trigonal ZnCd2S2Te [P3m1] by PBEsol => elastic stiffness constant C44 15.63 GPa, VRH Poisson's ratio 0.355, longitudinal wave velocity of the polycrystalline aggregate 3.876 km s⁻¹, transverse acoustic velocity v_T in polycrystalline form 1.836 km s⁻¹, Debye temperature from elastic constants 208.2 K
tetragonal ordered Sn0.125Si0.875 [P-4m2], in the unit cell of GeSi7 by GFN1-xTB (tight binding) => elastic stiffness constant C44 39.46 GPa, VRH Poisson's ratio 0.339, longitudinal wave velocity of the polycrystalline aggregate 7.094 km s⁻¹, transverse acoustic velocity v_T in polycrystalline form 3.500 km s⁻¹, Debye temperature from elastic constants 416.0 K
LuCu2Ni2In [P-4m2] by PET-OMat-S (machine-learned potential) => elastic stiffness constant C44 61.49 GPa, VRH Poisson's ratio 0.312, longitudinal wave velocity of the polycrystalline aggregate 4.319 km s⁻¹, transverse acoustic velocity v_T in polycrystalline form 2.258 km s⁻¹, Debye temperature from elastic constants 306.8 K
tetragonal Co2MgGe [P4/mmm] by MACE-MPA-0 (machine-learned potential) => elastic stiffness constant C44 90.55 GPa, VRH Poisson's ratio 0.279, longitudinal wave velocity of the polycrystalline aggregate 5.776 km s⁻¹, transverse acoustic velocity v_T in polycrystalline form 3.197 km s⁻¹, Debye temperature from elastic constants 458.2 K
MnCo4Ni4 [I4/mmm] by MACE-MPA-0 (machine-learned potential) => elastic stiffness constant C44 124.0 GPa, VRH Poisson's ratio 0.277, longitudinal wave velocity of the polycrystalline aggregate 5.912 km s⁻¹, transverse acoustic velocity v_T in polycrystalline form 3.282 km s⁻¹, Debye temperature from elastic constants 486.7 K
cubic In12Cr [Im-3] by r2SCAN (remark: not the ground state) => elastic stiffness constant C44 9.56 GPa, largest local magnetic moment (spin contribution) 4.085 μB, VRH Poisson's ratio 0.394, longitudinal wave velocity of the polycrystalline aggregate 2.790 km s⁻¹, transverse acoustic velocity v_T in polycrystalline form 1.166 km s⁻¹, Debye temperature from elastic constants 134.3 K
cubic SnSr6SiNF [F-43m] by HSE06 => elastic stiffness constant C44 34.25 GPa, VRH Poisson's ratio 0.175, longitudinal wave velocity of the polycrystalline aggregate 4.521 km s⁻¹, transverse acoustic velocity v_T in polycrystalline form 2.838 km s⁻¹, Debye temperature from elastic constants 307.9 K
cubic CuPdSc2 [Fm-3m] by HISS => elastic stiffness constant C44 40.06 GPa, VRH Poisson's ratio 0.333, longitudinal wave velocity of the polycrystalline aggregate 5.076 km s⁻¹, transverse acoustic velocity v_T in polycrystalline form 2.542 km s⁻¹, Debye temperature from elastic constants 325.5 K
tetragonal Ru3Ti2Y [P4/mmm] by MACE-MPA-0 (machine-learned potential) => elastic stiffness constant C44 46.32 GPa, VRH Poisson's ratio 0.319, longitudinal wave velocity of the polycrystalline aggregate 5.546 km s⁻¹, transverse acoustic velocity v_T in polycrystalline form 2.858 km s⁻¹, Debye temperature from elastic constants 375.4 K
tetragonal Cd2Cu9Ge [P4/mmm] by MACE-MPA-0 (machine-learned potential) => elastic stiffness constant C44 57.82 GPa, VRH Poisson's ratio 0.346, longitudinal wave velocity of the polycrystalline aggregate 4.325 km s⁻¹, transverse acoustic velocity v_T in polycrystalline form 2.097 km s⁻¹, Debye temperature from elastic constants 293.5 K
rhombohedral NbAg3S3Se [R3m] by PET-OMat-S (machine-learned potential) => elastic stiffness constant C44 16.55 GPa, VRH Poisson's ratio 0.284, longitudinal wave velocity of the polycrystalline aggregate 3.038 km s⁻¹, transverse acoustic velocity v_T in polycrystalline form 1.669 km s⁻¹, Debye temperature from elastic constants 181.2 K
Pt [Fm-3m] by PBEsol => elastic stiffness constant C44 78.57 GPa, VRH Poisson's ratio 0.394, longitudinal wave velocity of the polycrystalline aggregate 4.201 km s⁻¹, transverse acoustic velocity v_T in polycrystalline form 1.756 km s⁻¹, Debye temperature from elastic constants 240.0 K; vs observed: C44 76.5 GPa (fcc), Poisson's ratio 0.39, longitudinal speed of sound 3.96 km/s (polycrystal, 293 K), transverse speed of sound 1.67 km/s (polycrystal, 293 K), Debye temperature 233 K (approximate value)
tetragonal PbZn2Y2 [P4/mbm] by PET-OMAD-S (machine-learned potential) => elastic stiffness constant C44 48.27 GPa, VRH Poisson's ratio 0.251, longitudinal wave velocity of the polycrystalline aggregate 3.833 km s⁻¹, transverse acoustic velocity v_T in polycrystalline form 2.210 km s⁻¹, Debye temperature from elastic constants 258.6 K
tetragonal CuAg7 [P4/mmm] by GFN1-xTB (tight binding) => elastic stiffness constant C44 33.18 GPa, VRH Poisson's ratio 0.405, longitudinal wave velocity of the polycrystalline aggregate 3.868 km s⁻¹, transverse acoustic velocity v_T in polycrystalline form 1.543 km s⁻¹, Debye temperature from elastic constants 197.7 K
tetragonal CrScC2 [P4/nmm] by PET-OMat-S (machine-learned potential) => elastic stiffness constant C44 56.85 GPa, VRH Poisson's ratio 0.326, longitudinal wave velocity of the polycrystalline aggregate 7.916 km s⁻¹, transverse acoustic velocity v_T in polycrystalline form 4.019 km s⁻¹, Debye temperature from elastic constants 612.0 K
rhombohedral LiRb5SbAs [R3m] by PET-OMat-S (machine-learned potential) => elastic stiffness constant C44 2.60 GPa, VRH Poisson's ratio 0.314, longitudinal wave velocity of the polycrystalline aggregate 2.379 km s⁻¹, transverse acoustic velocity v_T in polycrystalline form 1.239 km s⁻¹, Debye temperature from elastic constants 119.9 K
tetragonal SnGaIr2Fe4 [P-4m2], in the unit cell of Fe4Ir2GaGe by PET-OMat-S (machine-learned potential) => elastic stiffness constant C44 125.1 GPa, VRH Poisson's ratio 0.350, longitudinal wave velocity of the polycrystalline aggregate 4.836 km s⁻¹, transverse acoustic velocity v_T in polycrystalline form 2.323 km s⁻¹, Debye temperature from elastic constants 330.0 K
tetragonal Rh3Mn2Cd [P4/mmm] by PET-OMat-S (machine-learned potential) => elastic stiffness constant C44 82.93 GPa, VRH Poisson's ratio 0.314, longitudinal wave velocity of the polycrystalline aggregate 4.818 km s⁻¹, transverse acoustic velocity v_T in polycrystalline form 2.510 km s⁻¹, Debye temperature from elastic constants 340.2 K
trigonal calcium metavanadate [P-31m] by MACE-MPA-0 (machine-learned potential) => elastic stiffness constant C44 31.13 GPa, VRH Poisson's ratio 0.318, longitudinal wave velocity of the polycrystalline aggregate 6.732 km s⁻¹, transverse acoustic velocity v_T in polycrystalline form 3.476 km s⁻¹, Debye temperature from elastic constants 499.8 K
rhombohedral RuLiO3 [R3c] by MACE-MPA-0 (machine-learned potential) => elastic stiffness constant C44 80.37 GPa, VRH Poisson's ratio 0.298, longitudinal wave velocity of the polycrystalline aggregate 6.709 km s⁻¹, transverse acoustic velocity v_T in polycrystalline form 3.599 km s⁻¹, Debye temperature from elastic constants 555.6 K
tetragonal Ag3SiTe4 [I-42m] by PET-OMat-S (machine-learned potential) => elastic stiffness constant C44 13.84 GPa, VRH Poisson's ratio 0.387, longitudinal wave velocity of the polycrystalline aggregate 3.102 km s⁻¹, transverse acoustic velocity v_T in polycrystalline form 1.332 km s⁻¹, Debye temperature from elastic constants 142.4 K
trigonal discandium carbide [P-3m1] by PBEsol => elastic stiffness constant C44 -3.91 GPa
tetragonal CuCsC2 [P4/mmm] by SevenNet-0 (machine-learned potential) => elastic stiffness constant C44 1.79 GPa, VRH Poisson's ratio 0.260
HgZn5Te6 [P3m1] by SevenNet-l3i5 (machine-learned potential) => elastic stiffness constant C44 15.14 GPa, VRH Poisson's ratio 0.318, longitudinal wave velocity of the polycrystalline aggregate 3.355 km s⁻¹, transverse acoustic velocity v_T in polycrystalline form 1.733 km s⁻¹, Debye temperature from elastic constants 184.4 K